Calculated properties

SnGeSi2O8 (space group Pm, #6), +1.5% biaxial strain in (001), no Poisson relaxation by SevenNet-l3i5+D3(BJ) (machine-learned potential) -> E_strained − E_unstrained 7.309 meV atom⁻¹, half-trace of the in-plane stress tensor (compression negative) 8.136 GPa
rhombohedral KNbO3 (space group R3m, #160), uniaxial [0001] strain of -1% by PET-MAD-S 1.6 (machine-learned potential) -> E_strained − E_unstrained 0.729 meV atom⁻¹, stress along the uniaxial loading direction (positive for tension) -1.835 GPa
zinc-blende CdS, uniaxial [111] strain of -0.75% by PET-OMat-S (machine-learned potential) -> E_strained − E_unstrained 0.299 meV atom⁻¹, stress along the uniaxial loading direction (positive for tension) -0.498 GPa
Bi2TaNbO8 (space group Pm, #6), uniaxial [100] strain of +3% by GGA-PBEsol -> E_strained − E_unstrained 1.613 meV atom⁻¹, stress along the uniaxial loading direction (positive for tension) 1.501 GPa
BaCdSb2 (space group I4/mmm), -4.5% biaxial strain in the (001) plane by RPBE -> E_strained − E_unstrained 37.55 meV atom⁻¹, half-trace of the in-plane stress tensor (compression negative) -4.245 GPa
ZrTi3O8 (space group C222, #21), (010) plane strained biaxially by +0.8% by r²SCAN -> E_strained − E_unstrained 1.359 meV atom⁻¹, half-trace of the in-plane stress tensor (compression negative) 2.262 GPa
MoSSe, two-dimensional structure, in-plane strain: +2.4%, biaxial by GFN1-xTB (tight binding) -> E_strained − E_unstrained 11.18 meV atom⁻¹, average in-plane stress (tensile positive) 2.254 N/m
Zn2STe (space group R3m, #160), (0001) plane strained biaxially by -0.8% by Stillinger-Weber (force field) -> E_strained − E_unstrained 2.045 meV atom⁻¹, half-trace of the in-plane stress tensor (compression negative) -1.733 GPa
Al2PAs (space group R3m, #160), (11-20) plane strained biaxially by -1.2% by r²SCAN -> E_strained − E_unstrained 3.477 meV atom⁻¹, half-trace of the in-plane stress tensor (compression negative) -2.136 GPa
ZrTa2Si6 (space group C222, #21), (010) plane strained biaxially by -0.8% by SevenNet-l3i5 (machine-learned potential) -> E_strained − E_unstrained 2.218 meV atom⁻¹, half-trace of the in-plane stress tensor (compression negative) -2.937 GPa
Al3P2As (space group Pmm2), +2.4% shear strain between [001] and [100] by PET-MAD-S 1.6 (machine-learned potential) -> E_strained − E_unstrained 2.325 meV atom⁻¹, tangential stress 1.438 GPa
Ga3PAsSb (space group Imm2, #44), (001) plane strained biaxially by -0.5% by GGA-PBEsol -> E_strained − E_unstrained 0.474 meV atom⁻¹, half-trace of the in-plane stress tensor (compression negative) -0.556 GPa
TiO2 (space group Fd-3m), +3% biaxial strain in the (001) plane by GGA-PBE -> E_strained − E_unstrained 8.292 meV atom⁻¹, half-trace of the in-plane stress tensor (compression negative) 1.860 GPa
CdZnSeTe (space group R3m, #160), (10-10) plane strained biaxially by -3.6% by Stillinger-Weber (force field) -> E_strained − E_unstrained 24.72 meV atom⁻¹, half-trace of the in-plane stress tensor (compression negative) -4.109 GPa
LaLuO3 (space group P3m1), -0.8% uniaxial strain along [0001] by GGA-PBE -> E_strained − E_unstrained 0.385 meV atom⁻¹, stress along the uniaxial loading direction (positive for tension) -0.861 GPa
CoAl3 (space group Pm-3m, #221), uniaxial [111] strain of -1.5% by CHGNet 0.3.0 (machine-learned potential) -> E_strained − E_unstrained 1.119 meV atom⁻¹, stress along the uniaxial loading direction (positive for tension) -1.956 GPa
GeSi7 (space group Pm, #6), under +1.5% shear between [010] and [100] by DFT-LDA -> E_strained − E_unstrained 0.682 meV atom⁻¹, tangential stress 0.710 GPa
Si3Sn (space group P-4m2), +1.6% biaxial strain in the (001) plane by MACE-MPA-0 (machine-learned potential) -> E_strained − E_unstrained 3.602 meV atom⁻¹, half-trace of the in-plane stress tensor (compression negative) 1.487 GPa
CsO3Cl (space group R3m), -1.5% biaxial strain in the (11-20) plane by GGA-PBE -> E_strained − E_unstrained 1.066 meV atom⁻¹, half-trace of the in-plane stress tensor (compression negative) -0.339 GPa
In2Al2PBi3 (space group Pmm2, #25), (010) plane strained biaxially by -2.4% by GGA-PBEsol -> E_strained − E_unstrained 9.433 meV atom⁻¹, half-trace of the in-plane stress tensor (compression negative) -2.000 GPa
Cr3Si-type Nb3Rh, uniaxial [110] strain of -1.5% by PET-OMAD-S (machine-learned potential) -> E_strained − E_unstrained 2.079 meV atom⁻¹, stress along the uniaxial loading direction (positive for tension) -2.685 GPa
GeSi2O6 (space group C222), -0.5% biaxial strain in the (001) plane by PET-MAD-S 1.6 (machine-learned potential) -> E_strained − E_unstrained 0.280 meV atom⁻¹, half-trace of the in-plane stress tensor (compression negative) -0.615 GPa
B2AsSb (space group P-4m2), +1% biaxial strain in the (001) plane by DFT-LDA -> E_strained − E_unstrained 2.413 meV atom⁻¹, half-trace of the in-plane stress tensor (compression negative) 2.506 GPa
GaAl2P3 (space group Cc), +3.6% biaxial strain in the (010) plane by PET-MAD-S 1.6+D3(BJ) (machine-learned potential) -> E_strained − E_unstrained 27.81 meV atom⁻¹, half-trace of the in-plane stress tensor (compression negative) 5.856 GPa
B1 InN, (001) plane strained biaxially by -1.5% by GGA-PBEsol -> E_strained − E_unstrained 5.884 meV atom⁻¹, half-trace of the in-plane stress tensor (compression negative) -5.005 GPa
In6Ga2Te7S (space group Amm2), +1% uniaxial strain along [100] by GGA-PBE -> E_strained − E_unstrained 0.453 meV atom⁻¹, stress along the uniaxial loading direction (positive for tension) 0.492 GPa
Al2AsSb (space group R3m), +2% biaxial strain in the (11-20) plane by PET-OMAD-S (machine-learned potential) -> E_strained − E_unstrained 7.704 meV atom⁻¹, half-trace of the in-plane stress tensor (compression negative) 2.323 GPa
ZrPtS2Se2, sheet, +0.75% biaxial strain in its plane by DFT-LDA -> E_strained − E_unstrained 1.135 meV atom⁻¹, average in-plane stress (tensile positive) 0.656 N/m
AgBiPCl, two-dimensional structure, in-plane strain: +1%, biaxial by rSCAN -> E_strained − E_unstrained 0.820 meV atom⁻¹, average in-plane stress (tensile positive) 0.522 N/m
Mg3Zn5O8 (space group Pm), +1% uniaxial strain along [001] by PET-OMAD-S+D3(BJ) (machine-learned potential) -> E_strained − E_unstrained 0.344 meV atom⁻¹, stress along the uniaxial loading direction (positive for tension) 0.990 GPa
Ga2PAs (space group Pmc21, #26), uniaxial [010] strain of +1.2% by GFN1-xTB (tight binding) -> E_strained − E_unstrained 0.933 meV atom⁻¹, stress along the uniaxial loading direction (positive for tension) 1.085 GPa
Li4SrN2 (space group I41/amd, #141), (001) plane strained biaxially by -1.5% by PET-MAD-S 1.6+D3(BJ) (machine-learned potential) -> E_strained − E_unstrained 2.534 meV atom⁻¹, half-trace of the in-plane stress tensor (compression negative) -2.029 GPa